Crystal  Symmetry  Case  Method  Remark  Result  experiment
cubic SnHfSrBaO6  F-43m, no. 216  -  GW (G0W0@PBE)  -  calculated band gap E_g 5.75 eV  -
monoclinic GaBO2Se  Cc, no. 9  in the GaBO2Te lattice  HSE06@PBE  -  calculated band gap E_g 1.60 eV  -
hexagonal ordered Sn0.5Si0.5C  P63mc, no. 186  +1.5% [11-20] uniaxial strain  DFT-PBEsol  -  a-axis length 3.323 Å; c 10.90 Å; crystal density 5.390 g/cc; mean nearest-neighbour (NN) spacing 1.951 Å; shortest Sn–neighbor distance in the first coordination shell 2.099 Å; first-shell Sn bond distance (max.) 2.196 Å  -
PtCoNi2Si4  Pm  -  DFT (LDA)  doubtful: it includes the strain energy of another functional's geometry  formation energy -0.66 eV per atom  -
tetragonal SnMg2SiSb4  I-4, no. 82  -  rev-vdW-DF2  -  atomic volume 32.8 Å³ per atom  -
orthorhombic SnRuSe4 (tin ruthenium selenide)  Cmmm, no. 65  -  DFT (LDA)  -  electronic density of states near the Fermi level (within about 0.4 eV) 0.888 states/eV per atom  -
tetragonal Ba2BiNbO6 (barium bismuth niobium oxide)  P4/mmm, no. 123  pressure: 8 GPa  DFT-PBE  -  volume change -5.820 %  -
antifluorite Mg2Ge  Fm-3m, no. 225  -  GW (G0W0@PBE)  -  calculated band gap E_g 0.51 eV  band gap 0.54 eV (antifluorite, 298 K)
cubic VNiSi (vanadium nickel silicide)  F-43m, no. 216  -  DFT (LDA)  doubtful  electronic density of states near the Fermi level (within about 0.2 eV) 1.392 states/eV per atom  -
Mo4InS8  F-43m  -  DFT-PBE  -  maximum local spin moment 0.119 Bohr magnetons  -
tetragonal Re3MoO12 (rhenium molybdenum oxide)  P4/mmm, no. 123  -  DFT-PBEsol  -  formation energy -1.74 eV per atom  -
tetragonal Gd2YO2 (gadolinium yttrium oxide)  I4/mmm, no. 139  -  DFT-PBEsol  -  atomic volume 24.6 Å³ per atom  -
PbGe2C  R3m  -1.6% biaxial strain in the (11-20) plane  DFT (LDA)  -  electronic density of states near the Fermi level (within about 0.2 eV) 0.048 states/eV per atom; energy relative to the unstrained structure 6.283 meV per atom; half-trace of the in-plane stress tensor (compression negative) -3.352 GPa  -
monoclinic As3Sb  Pm, no. 6  pressure: 2 GPa  DFT (LDA)  -  atomic volume 22.1 Å³ per atom  -
tetragonal intermetallic GdGaBi2  I-42d, no. 122  -  PBE+U  -  maximum local spin moment 6.930 Bohr magnetons  -
WPCl  -  atomically thin sheet  DFT-PBEsol  doubtful  E_vac − E_CBM 5.55 eV  -